With transition-state theory on HSE06-D3(BJ)//r2SCAN+rVV10, we obtain for the reaction O-H* + Ru(tmm)(CO)3 → O-Ru(CO)3(tmm·H)* (Ru(tmm)(CO)3 = tricarbonyl(trimethylenemethane)ruthenium) at a full inhibitor layer of butyltrihydroxysilane (bound by Si(nBu)(OH)3 → SiC4H11O3* + H*; 2.8 per nm²) on methylated amorphous SiO2 (a model of SiOCH), with 2.8 Si-CH3 and 1.4 OH per nm² (1.45 nm² cell, gas at 10 Pa) (remark: not checked against measurements; from a constrained structure, not a true saddle; one patch of a glass that a learned potential made; the product can fall back, so it assumes a further step that takes 1 s; the slab may have a lower form; the true top may be higher; with estimated vibrations) a log10(net TOF / s⁻¹) at 150 °C, without competing reactions of -26.9, a log10(net TOF / s⁻¹) at 250 °C, without competing reactions of -24.4 and a log10(net TOF / s⁻¹) at 350 °C, without competing reactions of -22.7.